Computed values

r²SCAN+rVV10 run on bare Co(0001) slab, full inhibitor layer of butylphosphonic acid (bound by BuPO3H2 → PC4H10O3* + ½ H2), surface cell area 1.47 nm², 5.4 molecules nm⁻² finished: mean O-Co bond length to the surface = 2.06 Å, mean Bader (QTAIM) charge of a molecule's largest adsorbed fragment = -0.68 e, difference in cell dipole moment, inhibited minus uninhibited surface (positive if its positive end points outward) = 1.27 e Å